{"formula": "cubic CrNi7", "sg": "Fm-3m", "case": "neutral vacant chromium site, 32-site supercell", "xc": "PBEsol+DMFT", "long-time d-shell moment in the paramagnet (maximum over sites) [μ_B]": 2.342, "maximum equal-time d-shell moment [μ_B]": 2.987}
{"formula": "ilmenite nickel titanate", "case": "aluminum-on-titanium substitution, 1-in-8 replacement", "xc": "PBEsol+DMFT", "remark": "not the ground state", "long-time d-shell moment in the paramagnet (maximum over sites) [μ_B]": 1.821, "maximum equal-time d-shell moment [μ_B]": 1.879}
{"formula": "CoGa2Al6", "sg": "Immm", "case": "(001) surface, 6.2 Å film", "xc": "PBEsol+DMFT", "long-time d-shell moment in the paramagnet (maximum over sites) [μ_B]": 0.066, "maximum equal-time d-shell moment [μ_B]": 1.297, "quasiparticle mass renormalisation": 1.057}
{"formula": "tetragonal CoPt4Ni", "sg": "P4/mmm", "case": "(110) surface plane, slab thickness = 3.8 Å", "xc": "PBEsol+DMFT", "long-time d-shell moment in the paramagnet (maximum over sites) [μ_B]": 1.780, "maximum equal-time d-shell moment [μ_B]": 1.974, "quasiparticle mass renormalisation": 3.148}
{"formula": "tetragonal MnFe4PdNi4", "sg": "P4mm", "case": "molybdenum-on-iron substitution (site 1 of 4), 12.5% Mo-doped", "xc": "PBEsol+DMFT", "long-time d-shell moment in the paramagnet (maximum over sites) [μ_B]": 3.276, "maximum equal-time d-shell moment [μ_B]": 3.493}
{"formula": "tetragonal MnGaGe", "sg": "P4/nmm", "xc": "PBEsol+DMFT", "long-time d-shell moment in the paramagnet (maximum over sites) [μ_B]": 2.440, "maximum equal-time d-shell moment [μ_B]": 2.921}
{"formula": "ScNi2Al2", "sg": "P4/nmm", "case": "(100) surface, 3.8 Å film", "xc": "PBEsol+DMFT", "long-time d-shell moment in the paramagnet (maximum over sites) [μ_B]": 0.025, "maximum equal-time d-shell moment [μ_B]": 0.953, "quasiparticle mass renormalisation": 1.070}
{"formula": "cubic manganese aluminum", "sg": "Pm-3m", "case": "(110) surface plane, slab thickness = 14.4 Å", "xc": "PBEsol+DMFT", "long-time d-shell moment in the paramagnet (maximum over sites) [μ_B]": 3.472, "maximum equal-time d-shell moment [μ_B]": 3.613}
{"formula": "hexagonal Zr6CuGe2", "sg": "P-62m", "xc": "PBEsol+DMFT", "long-time d-shell moment in the paramagnet (maximum over sites) [μ_B]": 0.011, "maximum equal-time d-shell moment [μ_B]": 0.526, "quasiparticle mass renormalisation": 1.001}
{"formula": "cubic PdNi7", "sg": "Fm-3m", "case": "neutral vacant nickel site (next to 12 Ni), 32-site supercell", "xc": "PBEsol+DMFT", "long-time d-shell moment in the paramagnet (maximum over sites) [μ_B]": 0.425, "maximum equal-time d-shell moment [μ_B]": 1.046}
{"formula": "tetragonal Na2MnSiSe4", "sg": "P-4", "case": "neutral vacant manganese site (site 2 of 2), 32-site supercell", "xc": "PBEsol+DMFT", "long-time d-shell moment in the paramagnet (maximum over sites) [μ_B]": 4.813, "maximum equal-time d-shell moment [μ_B]": 4.832}
{"formula": "orthorhombic TiNiGeSi", "sg": "Pmn2_1", "xc": "PBEsol+DMFT", "long-time d-shell moment in the paramagnet (maximum over sites) [μ_B]": 0.038, "maximum equal-time d-shell moment [μ_B]": 1.639, "quasiparticle mass renormalisation": 1.143}
{"formula": "tetragonal CuCr2Te4", "sg": "I4_1/amd", "xc": "PBEsol+DMFT", "long-time d-shell moment in the paramagnet (maximum over sites) [μ_B]": 3.335, "maximum equal-time d-shell moment [μ_B]": 3.554}
{"formula": "tetragonal FePdNi2N", "sg": "P4/mmm", "xc": "PBEsol+DMFT", "long-time d-shell moment in the paramagnet (maximum over sites) [μ_B]": 2.545, "maximum equal-time d-shell moment [μ_B]": 2.774}
{"formula": "monoclinic Sr2FePbO6", "sg": "P2_1/c", "case": "neutral hydrogen in an interstitial position, 40-site supercell", "xc": "PBEsol+DMFT", "remark": "not the ground state", "long-time d-shell moment in the paramagnet (maximum over sites) [μ_B]": 4.282, "maximum equal-time d-shell moment [μ_B]": 4.368}
{"formula": "tetragonal VFe2Pt3", "sg": "P4/mmm", "xc": "PBEsol+DMFT", "long-time d-shell moment in the paramagnet (maximum over sites) [μ_B]": 2.612, "maximum equal-time d-shell moment [μ_B]": 2.828}
{"formula": "Ru4CoAl5", "sg": "P4/mmm", "case": "(110) surface, 4.2 Å film", "xc": "PBEsol+DMFT", "long-time d-shell moment in the paramagnet (maximum over sites) [μ_B]": 0.858, "maximum equal-time d-shell moment [μ_B]": 1.553, "quasiparticle mass renormalisation": 1.770}
{"formula": "cubic V6AlGe", "sg": "Pm-3", "xc": "PBEsol+DMFT", "long-time d-shell moment in the paramagnet (maximum over sites) [μ_B]": 0.402, "maximum equal-time d-shell moment [μ_B]": 1.919}
{"formula": "Pd8Au2Te", "sg": "C2/m", "case": "(100) surface, 6.9 Å film", "xc": "PBEsol+DMFT", "long-time d-shell moment in the paramagnet (maximum over sites) [μ_B]": 0.059, "maximum equal-time d-shell moment [μ_B]": 0.676, "quasiparticle mass renormalisation": 1.090}
{"formula": "rhombohedral Ca3MnNiO6", "sg": "R-3c", "xc": "PBEsol+DMFT", "remark": "not the ground state", "long-time d-shell moment in the paramagnet (maximum over sites) [μ_B]": 2.927, "maximum equal-time d-shell moment [μ_B]": 3.123}
{"formula": "tetragonal Hf3Zr3TiN7", "sg": "I4mm", "xc": "PBEsol+DMFT", "long-time d-shell moment in the paramagnet (maximum over sites) [μ_B]": 0.143, "maximum equal-time d-shell moment [μ_B]": 1.433}
{"formula": "tetragonal Ni5AuIn2", "sg": "I4/mmm", "xc": "PBEsol+DMFT", "long-time d-shell moment in the paramagnet (maximum over sites) [μ_B]": 0.320, "maximum equal-time d-shell moment [μ_B]": 1.018, "quasiparticle mass renormalisation": 1.833}
{"formula": "cubic Co6BSn2", "sg": "Fm-3m", "case": "(111) surface plane, slab thickness = 12.9 Å", "xc": "PBEsol+DMFT", "long-time d-shell moment in the paramagnet (maximum over sites) [μ_B]": 0.735, "maximum equal-time d-shell moment [μ_B]": 1.545, "quasiparticle mass renormalisation": 2.020}
{"formula": "hexagonal Hf6FeAs2", "sg": "P-62m", "xc": "PBEsol+DMFT", "long-time d-shell moment in the paramagnet (maximum over sites) [μ_B]": 0.311, "maximum equal-time d-shell moment [μ_B]": 1.746, "quasiparticle mass renormalisation": 1.100}
{"formula": "orthorhombic Mg5CrSi6O18", "sg": "Imm2", "case": "dopants on nearby sites", "xc": "PBEsol+DMFT", "long-time d-shell moment in the paramagnet (maximum over sites) [μ_B]": 3.877, "maximum equal-time d-shell moment [μ_B]": 3.922}
{"formula": "orthorhombic MgNiO2", "sg": "Pmmm", "xc": "PBEsol+DMFT", "long-time d-shell moment in the paramagnet (maximum over sites) [μ_B]": 1.877, "maximum equal-time d-shell moment [μ_B]": 1.907}
{"formula": "trigonal Ba3Fe2InO9", "sg": "P-3m1", "xc": "PBEsol+DMFT", "long-time d-shell moment in the paramagnet (maximum over sites) [μ_B]": 3.429, "maximum equal-time d-shell moment [μ_B]": 3.632}
{"formula": "tetragonal YCr2CoC", "sg": "P4/mmm", "xc": "PBEsol+DMFT", "long-time d-shell moment in the paramagnet (maximum over sites) [μ_B]": 1.633, "maximum equal-time d-shell moment [μ_B]": 2.453}
{"formula": "layered perovskite distrontium ruthenate", "sg": "I4/mmm", "case": "phosphorus-on-oxygen substitution (next to 1 Ru), 1-in-20 replacement", "xc": "PBEsol+DMFT", "long-time d-shell moment in the paramagnet (maximum over sites) [μ_B]": 1.196, "maximum equal-time d-shell moment [μ_B]": 1.879}
{"formula": "cubic W3Pd", "sg": "Pm-3n", "xc": "PBEsol+DMFT", "long-time d-shell moment in the paramagnet (maximum over sites) [μ_B]": 0.030, "maximum equal-time d-shell moment [μ_B]": 0.901, "quasiparticle mass renormalisation": 1.010}
{"formula": "NiCu4", "sg": "I4/m", "case": "(110) surface, 7.9 Å film", "xc": "PBEsol+DMFT", "long-time d-shell moment in the paramagnet (maximum over sites) [μ_B]": 0.177, "maximum equal-time d-shell moment [μ_B]": 0.958, "quasiparticle mass renormalisation": 1.357}
{"formula": "NbWO5", "sg": "P4/nmm", "xc": "PBEsol+DMFT", "long-time d-shell moment in the paramagnet (maximum over sites) [μ_B]": 0.136, "maximum equal-time d-shell moment [μ_B]": 1.430, "quasiparticle mass renormalisation": 1.071}